Simulation summary

Calculations on an O atom (bonded to 1 In, 1 Ga and 2 Zn; 2.83 Å from the defect) at an O vacancy holding two H (charge +2; as one H on metal and a hydroxyl; the missing O was bonded to 3 In and 1 Zn; nearest metals In at 2.0 Å, In at 2.3 Å, In at 2.4 Å, Zn at 2.4 Å and Zn at 3.0 Å) in InGaZnO4 in the amorphous state with HSE06 on r2SCAN geometries (remark: such values missed their lab check; a learned potential made the glass) yield a C_Q(¹⁷O) of 4.28 MHz.